(110)-oriented Li3La8CuNb4O24 surface in P-1
functional: r2SCAN
E_surf: 1.0 J m-2

MoN in P63/mmc, (10-13) surface
functional: r2SCAN
E_surf: 2.2 J m-2

SnS2 (stannic sulfide) in Pnma
functional: r²SCAN+rVV10
rigidity modulus: 26 GPa
Young's modulus of elasticity: 67 GPa

AgGa4As3Se2 in I-4m2
functional: r²SCAN+rVV10
rigidity modulus: 30 GPa
Young's modulus of elasticity: 78 GPa

PbLu15W7TcO48 in P1
functional: HSEsol
volume per atom: 12 A^3/atom

potassium thorium oxide (K2Th2O5) in C2/m
functional: PBEsol
enthalpy of formation: -3.0 eV atom⁻¹

Zr3In2C2Bi2 in R-3m
functional: r²SCAN+rVV10
magnetization M: 0.0 μB per atom

strontium nickel boride (SrNi4B) in P6/mmm
functional: r2SCAN
volume per atom: 13 A^3/atom

Tm2YSiO5N in Cmc21
functional: r2SCAN
rigidity modulus: 81 GPa
Young's modulus of elasticity: 208 GPa

AlB2-type tantalum diboride
functional: r2SCAN
D_calc: 12.30 g/cm^3
ΔE vs. competing phases: 66 meV per atom
crystal binding energy relative to isolated atoms: 7.42 eV atom⁻¹
density of states at the Fermi energy: 0.32 per eV per atom
measured: density 12.6 g/cm³ (AlB2 type, X-ray), cohesive energy 7.37 eV per atom (hexagonal, atomization energy from thermochemical data at 298 K)

PrO(NO3) in P-62c
functional: HSE06
remark: 4f levels left out
calculated band gap: 3.2 eV

lutetium hafnium vanadium oxide (Lu7HfV8O24) in Pm
functional: r2SCAN
bulk modulus B_0: 202 GPa

samarium technetium germanide (SmTcGe) in P4/nmm
functional: r2SCAN
remark: 4f moments left out
site magnetic moment (max.): 0.63 μ_B
saturation magnetization: 0.06 T
spin polarization ratio at the Fermi energy (absolute value): 31 %
lowest energy among non-FM spin configurations, referenced to FM: 13 meV per magnetic atom

Y2Se3 (diyttrium triselenide) in C2/m
functional: r²SCAN+rVV10
volume per atom: 28 A^3/atom

Nb2CoAl3 in R-3m
functional: r2SCAN
site magnetic moment (max.): 1.19 μ_B
saturation magnetization: 0.00 T
spin polarization ratio at the Fermi energy (absolute value): 0.00 %
lowest energy among non-FM spin configurations, referenced to FM: -32 meV per magnetic atom

NiGeTeO6 in P312, (0001) surface
functional: r²SCAN+U
energy of adsorption of OH: 1.40 eV

(10-1)-oriented Ba2CaB2N4 surface in P21/c
functional: r²SCAN+rVV10
E_surf: 1.0 J m-2

lanthanum aluminum bromide (La5Al4Br4) in I4/mcm, (001) slab
functional: r2SCAN
remark: on (001), nearest to Al and La
r2SCAN dissociative adsorption energy of H2 (adjacent fragments): -0.99 eV

Ca2PdSn(SO4)6 in R3
functional: r²SCANh
volume per atom: 14 A^3/atom

GaPO4 (gallium(III) phosphate) in I-4
functional: HSE06
remark: or more
HSE06 minimum direct CB1–CB2 splitting near the CBM: 3 eV

cesium bismuth oxide (Cs3Bi5O9) in P31m
functional: r²SCAN+rVV10
D_calc: 5.37 g/cm^3
ΔE vs. competing phases: 137 meV per atom
crystal binding energy relative to isolated atoms: 3.73 eV atom⁻¹

GaTeBr in Pnnm
functional: r²SCAN+rVV10
rigidity modulus: 14 GPa
Young's modulus of elasticity: 34 GPa

Tm3Al5O12 in Pm
functional: r2SCAN
volume per atom: 10 A^3/atom

pyrochlore calcium pyrotantalate
functional: HSE06
enthalpy of formation: -3.1 eV atom⁻¹

copper magnesium vanadium oxide (CuMg4V3O12) in I-42d
functional: r2SCAN
enthalpy of formation: -2.6 eV atom⁻¹

yttrium nickel silicide (YNiSi3) in Cmmm, (131) slab, spin polarisation off
functional: r2SCAN
E_surf: 1.4 J m-2

CoPd2 in Immm, interstitial H
functional: r2SCAN
change in the cell's net magnetic moment due to a single hydrogen interstitial: -0.31 μ_B
decrease in total magnetic moment on adding one H atom: 0.31 μ_B

silver magnesium hafnium oxide (Ag2MgHfO4) in C2/c
functional: HSE06
calculated minimum direct band gap: 3.37 eV
calculated band gap including spin-orbit coupling: 3.24 eV

orthorhombic cesium orthomolybdate
functional: r²SCAN+U+rVV10
bulk modulus B_0: 26 GPa

vanadium tungsten carbide (V4WC4) in I4/m
functional: r2SCAN
bulk modulus B_0: 274 GPa

Na3Al14Ge2 in I4/mmm
functional: r²SCAN+rVV10
enthalpy of formation: 0.0 eV atom⁻¹

Li8Sr8Mg2Ga8Al13SiN31 in P1, neutral gallium vacancy defect, Ga-rich limit
functional: r2SCAN
ΔE_f: 1.4 eV